| formula | case | functional | remark | result |
|---|---|---|---|---|
| amorphous SiO2 with 1.4 free OH per nm² | etch step (*O)2SiF2 + HF(g) → (*O)SiF3 + *OH (HF breaking the Si-O back bond, with a neighbouring group of the surface as the proton's relay; once the site has reacted with 1 HF), at the Si that starts bonded to F at 1.58, F at 1.58, O at 1.59 and O at 1.61 Å, whose 1.61 Å bond breaks, 1.45 nm² cell | RPBE//r²SCAN+rVV10 | r2SCAN+rVV10 missed its lab check on barriers; a higher saddle may lie on the way; one patch of a glass that a learned potential made; one site of one small amorphous model; other bonds change too; the surface is metastable, as it has a lower form | activation barrier (from the adsorbed state) 1.20 eV; transition-state energy (relative to the separated reactants) 1.25 eV; reverse barrier 1.91 eV; overall barrier (largest rise from any state to a later one) 1.25 eV |
| stepped Si(001)-(2×1) with rebonded SB steps, H-terminated except at the reaction site | reaction GeH3Cl(g) → GeH3* + Cl* (dissociative adsorption) at two neighbouring rebonded atoms at a step's foot (bare Si and bare Si), 4.73 nm² simulation cell | RPBE//r²SCAN+rVV10 | r2SCAN+rVV10 missed its lab check on barriers; a lower path may exist | activation barrier (from the adsorbed state) 0.13 eV; transition-state energy (relative to the separated reactants) 0.17 eV; reverse barrier 2.55 eV; overall barrier (largest rise from any state to a later one) 0.17 eV |
| clean GaAs(110) | etch step (*AsCl)(*Cl)GaCl2 → the surface without it + GaCl3(g) (GaCl3 leaving; once the site has reacted with 3 Cl2), lateral cell size: 1.35 nm² | HSE06-D3(BJ)//r²SCAN+rVV10 | not checked against measurements; no saddle was found | activation barrier 1.28 eV; overall barrier (largest rise from any state to a later one, desorption included) 1.28 eV |
| Si₀.₅Ge₀.₅(100) with dimer Si sites terminated by OH and dimer Ge sites by H, in a side-to-side alternating pattern along the row | reaction O-H* + TiCl4 → O-TiCl3* + HCl (first ligand exchange), 1.22 nm² simulation cell | HSE06-D3(BJ)//r²SCAN+rVV10 with a ωB97M-V cluster correction | r2SCAN+rVV10 missed its lab check on barriers; one random arrangement of the alloy | activation barrier (from the adsorbed state) 0.71 eV; transition-state energy (relative to the separated reactants) -0.31 eV; reverse barrier (from the adsorbed products) 0.58 eV; overall barrier (largest rise from any state to a later one, desorption included) 0.71 eV |
| amorphous Ta2O5 with 4.7 OH per nm² | etch step *Ta + *OH + HF(g) + HF(g) → *Ta-F + HF(g) + H2O(g) (HF turning OH into H2O, with a second HF as the proton's relay), at a site with one Ta that starts bonded to O at 1.88, O at 1.89, O at 1.90, O at 1.91 and O at 2.05 Å, 1.27 nm² cell | r²SCAN+rVV10 | not checked against measurements; a barrierless path may exist; a higher saddle may lie on the way; a lower path may exist; one patch of a glass that a learned potential made; the surface is metastable, as it has a lower form | activation barrier (from the adsorbed state) 0.45 eV; transition-state energy (relative to the separated reactants) -0.99 eV; reverse barrier (from the adsorbed products) 0.78 eV; overall barrier (largest rise from any state to a later one, desorption included) 1.36 eV |
| fluorinated rutile SnO₂ (110) facet with 9.3 × 10¹⁴ F atoms/cm² | ligand transfer F* + AlCl(CH3)2 → Cl* + AlF(CH3)2, which hands Cl to a top Sn atom (originally bonded to 5 O and 1 F), in-plane supercell area: 1.29 nm2 | r²SCAN+rVV10 | this method missed its lab check on barriers; a barrierless path may exist; a higher saddle may lie on the way; a lower path may exist; a structure isn't fully relaxed; its electronic state is in doubt; other bonds change too; sensitive to the slab's thickness; the path was followed in a higher electronic state; the products lie above the transition state; the saddle covers only part of the step | activation barrier (from the start of the path) 1.40 eV; transition-state energy (relative to the separated reactants) -0.83 eV |
| 4H-SiC(0001) with one hydrogen atom on every top Si atom | reaction Si-H* + ZnEt2 → Si-ZnEt* + C2H6 (ligand exchange on a hydrogen-ended surface), computational cell spanning 0.98 nm^2 | HSE06-D3(BJ)//r²SCAN+rVV10 with a CCSD(T) cluster correction | not checked against measurements; on the hexagonally stacked one of this polytype's two terraces | activation barrier (from the adsorbed state) 1.94 eV; transition-state energy (relative to the separated reactants) 1.41 eV; reverse barrier (from the adsorbed products) 2.55 eV; overall barrier (largest rise from any state to a later one, desorption included) 1.94 eV |
| diamond(111), with one H on each top C atom | etch step (*C)2CH2 → the surface without it + CH2(g) (CH2 leaving; once the site has reacted with 1 H2), 0.88 nm² cell | r²SCAN+rVV10 | this method missed its lab check on barriers; a spin crossing wasn't calculated; the path was followed in a higher electronic state | activation barrier 3.94 eV; reverse barrier (from the adsorbed products) 0.43 eV; overall barrier (largest rise from any state to a later one, desorption included) 3.94 eV |
| otherwise H-covered Ge(001)-2×1 | reaction SiHCl3(g) → SiHCl2* + Cl* (dissociative adsorption; SiHCl2 goes to the Ge atom and Cl to the Ga atom) at the two atoms of one dimer (bare Ge and bare Ga), 2.56 nm² cell | r²SCAN+rVV10 | this method missed its lab check on barriers | activation barrier (from the adsorbed state) 0.62 eV; transition-state energy (relative to the separated reactants) 0.13 eV; reverse barrier 1.42 eV; overall barrier (largest rise from any state to a later one) 0.62 eV |
| hydroxylated monoclinic HfO₂(1̄11), with 2.3 terminal OH and 2.3 bridging OH per nm² | reaction O-H* + Si3H8 → O-SiH2(SiH3)* + SiH4 (first ligand exchange), computational cell spanning 1.31 nm^2 | rev-vdW-DF2//r²SCAN+rVV10 | r2SCAN+rVV10 missed its lab check on barriers | activation barrier (from the adsorbed state) 0.90 eV; transition-state energy (relative to the separated reactants) 0.14 eV; reverse barrier (from the adsorbed products) 1.77 eV; overall barrier (largest rise from any state to a later one, desorption included) 0.90 eV |
| β-Si₃N₄(0001) substrate with reactive-site densities of 6.0 NH₂/nm² and 6.0 NH/nm² | reaction N-SiCl3* + NH2 → N-SiCl2(NH2)* + Cl (ligand's substitution by a radical; following N-H* + SiCl4 → N-SiCl3* + HCl; the grafted Si is bonded to one NH of the surface), 1.50 nm² simulation cell | RPBE//r²SCAN+rVV10 | not checked against measurements | activation barrier (from the start of the path) 0.56 eV; transition-state energy (relative to the separated reactants) 0.50 eV; reverse barrier (from the adsorbed products) 1.60 eV; overall barrier (largest rise from any state to a later one, desorption included) 1.21 eV |
| Ge(111) terminated with one H per outermost Ge atom | etch step (*Ge)GeI3 + I(g) → *Ge• + GeI4(g) (I• breaking the last Ge-Ge back bond), in-plane supercell area: 1.25 nm2 | rev-vdW-DF2//r²SCAN+rVV10 | r2SCAN+rVV10 missed its lab check on barriers; a barrierless path may exist; other bonds change too; semilocal DFT tends to lower or remove radicals' barriers | activation barrier (from the adsorbed state) 0.63 eV; overall barrier (largest rise from any state to a later one, desorption included) 0.63 eV |
| In₂O₃(111) (bixbyite, Ia-3, fluorinated surface, 3.4 F/nm²) | ligand transfer F* + Ga(NMe2)3 → NMe2* + GaF(NMe2)2, which hands NMe2 to a top In atom (originally bonded to 3 O and 3 F), in-plane supercell area: 1.78 nm2 | r²SCAN+rVV10 | this method missed its lab check on barriers; a higher saddle may lie on the way; the reagent may bind far more strongly at the surface's O | activation barrier (from the adsorbed state) 2.17 eV |
| pristine Rh(111) surface | etch step CF4(g) → CF3 (on 1 Rh) + F (on 3 Rh) (CF4 breaking its C-F bond), in-plane supercell area: 0.99 nm2 | RPBE//r²SCAN+rVV10 | not checked against measurements; its electronic state is in doubt; r2SCAN+rVV10's magnetism here may be an artefact | activation barrier (from the adsorbed state) 2.09 eV; transition-state energy (relative to the separated reactants) 2.30 eV; reverse barrier 1.72 eV; overall barrier (largest rise from any state to a later one) 2.30 eV |
| clean InN(0001̄)-(2×2) surface with In adatoms | reaction N2H4(g) → NH2* + NH2* (dissociative adsorption; NH2 goes to the In adatom and NH2 to the N rest atom) at an adatom and the nearest rest atom (bare In and bare N), 1.30 nm² simulation cell | rev-vdW-DF2//r²SCAN+rVV10 | r2SCAN+rVV10 missed its lab check on barriers | activation barrier (from the adsorbed state) 1.18 eV; transition-state energy (relative to the separated reactants) -0.12 eV; reverse barrier 2.01 eV |
| clean monoclinic ZrO₂(1̄11) surface | etch step Br2(g) → Br (on 1 O) + Br (on 1 Zr) (Br2 breaking its Br-Br bond), lateral cell size: 1.33 nm² | HSE06-D3(BJ)//r²SCAN+rVV10 | not checked against measurements; a lower path may exist | activation barrier (from the adsorbed state) 0.26 eV; transition-state energy (relative to the separated reactants) -0.64 eV; reverse barrier 0.19 eV |
| bare tetragonal W2N(001), of the β-Mo2N type | etch step HF(g) → F (on 1 W) + H (on 1 N) (HF splitting its H-F bond, starting over W and N), in-plane supercell area: 1.46 nm2 | RPBE//r²SCAN+rVV10 | not checked against measurements; its electronic state is in doubt; the surface is metastable, as it has a lower form | activation barrier (from the adsorbed state) 0.23 eV; transition-state energy (relative to the separated reactants) 0.13 eV; reverse barrier 1.42 eV |
| clean a-Al₂O₃ | ligand transfer O* + COCl2 → O-COCl* + Cl*, which hands Cl to a top Al atom (originally bonded to 3 O), in-plane supercell area: 1.11 nm2 | HSE06-D3(BJ)//r²SCAN+rVV10 | not checked against measurements; a higher saddle may lie on the way; one patch of a glass that a learned potential made; the ligand ends on another atom; the saddle covers only a later part of the step | activation barrier (from the adsorbed state) 0.61 eV; transition-state energy (relative to the separated reactants) -1.04 eV |
| BaF₂ surface with (111) orientation | ligand transfer F* + AlCl(CH3)2 → CH3* + AlFCl(CH3), which hands CH3 to a top Ba atom (originally bonded to 7 F), in-plane supercell area: 1.48 nm2 | rev-vdW-DF2//r²SCAN+rVV10 | r2SCAN+rVV10 missed its lab check on barriers; a higher saddle may lie on the way; a lower path may exist | activation barrier (from the adsorbed state) 2.68 eV; transition-state energy (relative to the separated reactants) 0.83 eV; reverse barrier (from the adsorbed products) 1.71 eV; overall barrier (largest rise from any state to a later one, desorption included) 3.05 eV |